Formula	Symmetry	Case	Functional	Remark	Result
Zr5AlSn3	P63/mcm	r2SCAN structure	r2SCAN + spin-orbit coupling + Boltzmann transport with a constant mean free path	the same calculation in r2SCAN missed its lab check; so anisotropic that a polycrystal's value can lie far from the mean	Hall carrier concentration nH at 295 K (from the magnitude of the mean RH) 4.10 ×10²² cm⁻³; μH(295 K) per nm of mean free path 0.671 cm² V⁻¹ s⁻¹
amorphous InGaZnO4 (cooled at 270 K/ps)	-	O atom (bonded to 2 In and 1 Zn at 1.93 to 2.13 Å), defect-free, quenched sample 6	HSE06 on r2SCAN geometries	such values missed their lab check; a learned potential made the glass	C_Q (e²qQ/h) of ¹⁷O 3.86 MHz
gas-phase electron-impact dissociative ionization e + GeBr₂I₂ → GeBrI₂⁺ + Br + 2e	-	-	B2GP-PLYP-D3(BJ)//ωB97X-D3(BJ)	not checked against measurements	minimum energy thermochemically required for the reaction at 0 K 10.65 eV
elemental silicon	Fd3̄m	decohesion at a (111) layer of gallium atoms substituting for silicon, 1.95 Ga per nm² or 1 per 4 primitive cells of the plane, neutral cell, cut between atomic planes 2.36 Å apart	PBEsol on rescaled r2SCAN geometries	not checked against measurements; may depend on the slab's thickness; less certain, as the guest may lift the face's reconstruction	relaxed ΔW_sep per Ga atom (bulk-to-surface E_seg, negative if embrittling) -0.69 eV; relative change in relaxed cleavage energy compared with the pristine crystal -7.6 %; relaxed work of separation W_sep (both surfaces combined) 2.62 J/m^2
amorphous In-Ga-Zn oxide (In:Ga:Zn = 1:1:2)	-	Zn atom (bonded to 5 O; 3.69 Å from the defect) at an O vacancy holding one H (charge +1; as H on metal; the missing O was bonded to 1 In and 2 Zn; nearest metals Zn at 1.8 Å, In at 2.0 Å, Zn at 2.8 Å, Zn at 2.9 Å and Zn at 3.0 Å)	DFT-r2SCAN	not checked against measurements; a learned potential made the glass; without the cell's charged background, about 0.2 eV higher per unit of positive charge; with the core hole its sign may differ	Zn 1s binding energy shift in the initial-state approximation, relative to the Zn mean in the pristine film 0.30 eV; initial-state zinc 1s core-electron binding energy minus that of the same atom without the defect -0.03 eV
aqueous-phase scission of the silicon–oxygen bond in Si(OH)F₂-OSiH₃ (a molecular model for SiO₂) by the HF₂⁻ ion	-	3 further explicit waters, etchant at 1 mol/L, associative path	PBE0-D3(BJ)/SMD//B3LYP-D4	this method missed its lab check	G_rel of the reactant complex (RC) at 25 °C, with the infinitely separated reactants set to zero 10.9 kJ mol⁻¹; free energy of the Si–F bond-forming transition state TS1 relative to the isolated reactants at 25 °C 30.2 kJ mol⁻¹; relative free energy ΔG of the adduct IM1 at 25 °C (separated reactants taken as zero) -1.3 kJ mol⁻¹; relative Gibbs energy of TS2 (Si-F formation and H transfer, 25 °C, separated reactants = 0) 36.2 kJ mol⁻¹; ΔG of the second intermediate vs. separated reactants (adduct, 25 °C) 19.4 kJ mol⁻¹; Gibbs energy of the third reaction intermediate (adduct) minus the summed Gibbs energies of the individual reactants at 25 °C 9.8 kJ mol⁻¹
Al₂O₃ layer on the (001) surface of germanium	-	model's 25 Al atoms bonded to four O in the amorphous Al2O3 in a stack	PBEsol on HSE06 geometries	atoms' shifts narrowly missed their lab check; one small model of the interface; the frozen core made Al's shifts 12% off in test molecules	average Al 2p binding-energy shift in the initial-state approximation, referenced to the mean of the aluminum atoms inside the amorphous Al₂O₃ -0.08 eV; lowest initial-state shift ΔEB of the Al 2p level relative to its mean in the interior of the amorphous Al₂O₃ -0.83 eV; highest initial-state Al 2p CLS from the average line in the interior of the amorphous Al₂O₃ 0.79 eV
slab model of the orthorhombic Pca21 ZrO₂ (011) surface (free-standing, 4 cation layers)	-	polar axis c, 1×2 cell, with 1 × (O²⁻ added on the positive face and O²⁻ taken off on the negative face) per 76 Å² cell, faces named by its polarization as cut	HSE06 on r2SCAN+rVV10 geometries	not checked against measurements	energy of the uncleaved crystal above the bulk monoclinic phase (space group P21/c) 62.7 meV per cation
reaction Ti(Cp)* → Ti* + (Cp)* on Si/Ti-terminated C54-TiSi2(131) (axes a < b < c)	-	-	harmonic transition-state theory on optB88-vdW//rev-vdW-DF2	the same calculation in rev-vdW-DF2 missed its lab check on barriers; a much lower path may exist	decadic logarithm of the forward rate coefficient in s⁻¹ at 200 °C -4.4; decadic logarithm of the forward rate coefficient in s⁻¹ at 300 °C -1.3; decadic logarithm of the forward rate coefficient in s⁻¹ at 400 °C 0.9; log10 of the reverse rate constant in s⁻¹ at 300 °C, per site at unit coverages 5.1
the reaction Rh(EtCp)(chd)* → Rh(cyclo[CH2CHCHCHCHCH])(EtCp)* + H* on Rh(111)	-	chd: 1,3-cyclohexadiene	harmonic transition-state theory on rev-vdW-DF2	this method missed its lab check on barriers	decadic logarithm of the forward rate coefficient in s⁻¹ at 200 °C 6.1; decadic logarithm of the forward rate coefficient in s⁻¹ at 300 °C 7.3; decadic logarithm of the forward rate coefficient in s⁻¹ at 400 °C 8.2; log10 of the reverse rate constant in s⁻¹ at 300 °C, per site at unit coverages -13.0; log₁₀ of the surface reaction probability per collision from the gas phase at 300 °C 0.0
reaction [Au(H₂O)₂]⁺ + NO₃⁻ ⇌ [Au(NO₃)(H₂O)] + H₂O in water	-	ligand, in any protonation state: nitrate	r2SCAN-D4/SMD//B3LYP-D4 with 12 explicit outer waters	the same calculation in ωB97M-V/SMD missed its lab check; the method's mean absolute error on like measurements is 1.9 log units	log10 of the complex formation constant at 25 °C 0.5
reaction Ru(cymene)(chd)* + O* → Ru(cyclo[CH2CHCHCHCHCH])(cymene)* + OH* on Ru(10-15)	-	chd: 1,3-cyclohexadiene, cymene: p-cymene	harmonic transition-state theory on rev-vdW-DF2	this method missed its lab check on barriers; the barrier may be far too high, as the path may not begin at the reactant's lowest pose	log10 k_fwd (s⁻¹ per site, unit coverages) at 200 °C 0.1; log10 k_fwd (s⁻¹ per site, unit coverages) at 300 °C 2.3; log10 k_fwd (s⁻¹ per site, unit coverages) at 400 °C 3.9; log10 of the reverse rate constant in s⁻¹ at 300 °C, per site at unit coverages 0.5